Simulation summary

* CdZn3O4 (P3m1), Ga substituting for Zn (site 3 of 3), under +0.75% of biaxial strain in the (0001) plane, 8.33% Ga: DFT-PBEsol lattice constant a 3.318 Å, lattice constant c 10.91 Å, mean distance from the doped site to its 4 nearest neighbours 1.901 Å, change in volume per atom 0.585 %
* ordered Ta0.375Nb0.625 (Pmmm): DFT-r2SCAN density 11.60 g/cm³, mean distance to the nearest neighbour 2.847 Å, lattice constant a 3.306 Å, lattice constant b 4.666 Å, lattice constant c 9.351 Å, mean distance from Nb to its 8 nearest neighbours 2.860 Å
* low cristobalite (SiO2), (100) surface plane, 10.1 Å film: DFT-PBEsol electron affinity 4.8 eV; vs experiment: SiO2 (amorphous): electron affinity 0.9 eV (298 K)
* YCI (C2/m), neutral Y vacancy, 24-atom cell: DFT (LDA) density of states within about 0.4 eV of the Fermi level 0.223 states/eV per atom
* MoAl5 (C2/c): DFT-PBE density of states within about 0.4 eV of the Fermi level 0.254 states/eV per atom
* Cs2KGaCl6 (F-43m): DFT-HSE06 calculated band gap 5.3 eV
* MgCd5O6 (P3m1): MACE-MPA-0 (machine-learned potential) formation energy -1.4 eV/atom
* LiSbTe2 (P-3m1): DFT-PBEsol bulk modulus 35 GPa